| Compound | Symmetry | System | Functional | Remark | Energy of substitution [eV] |
|---|---|---|---|---|---|
| monoclinic InAl<sub>2</sub>BP<sub>4</sub> | #6 | Sn<sub>P</sub> center (site 4 of 4), 1 of 16 replaced | TM | doubtful: it includes the strain energy of another functional's geometry | 0.67 |
| orthorhombic Ba<sub>2</sub>AuCu<sub>3</sub>As<sub>4</sub> | #21 | P<sub>As</sub> center (site 1 of 3), 1 of 12 replaced | r2SCAN | - | 0.12 |
| tetragonal Ba<sub>2</sub>Nb<sub>5</sub>O<sub>9</sub> | #123 | Sc<sub>Nb</sub> center (5-fold site), 1 of 10 replaced | r2SCAN | - | -2.07 |
| AlB2-type tantalum diboride | - | P<sub>B</sub> center, 1 of 16 replaced | r2SCAN | - | 4.02 |
| monoclinic ordered Cd<sub>0.4</sub>Zn<sub>0.6</sub>S<sub>0.4</sub>Te<sub>0.6</sub> | #8 | Ga<sub>Cd</sub> center (next to 4 Te), 1 of 6 replaced | r2SCAN | - | 0.80 |
| Pt2SSe2Te | Pm | As substituting for Te (site 2 of 2), 1 in 4 | PET-OMAD-S (machine-learned potential) | doubtful: it includes the strain energy of another functional's geometry | 0.08 |
| ScSbSe2Te | P1 | Pb substituting for Sb (next to 6 Se), 1 in 6 | r²SCAN+D3(BJ) | doubtful: it includes the strain energy of another functional's geometry | -0.31 |
| MgCu2SnTe4 | I-42m | Pb substituting for Sn, 1 in 4 | r2SCAN | - | 0.33 |
| triclinic Ag<sub>2</sub>HgSe<sub>2</sub> | #2 | Zn<sub>Ag</sub> center, 1 of 14 replaced | PBEsol | - | 0.14 |
| MgNiSi | P4/nmm | Cu substituting for Ni, 1 in 8 | PBEsol | - | 0.77 |
| perovskite YGaO<sub>3</sub> | - | Hf<sub>Y</sub> center, 1 of 8 replaced | r2SCAN | doubtful | 3.15 |
| trigonal TiNi<sub>2</sub>Si<sub>6</sub> | #164 | Hf<sub>Ti</sub> center, 1 of 4 replaced | SOGGA | - | 0.09 |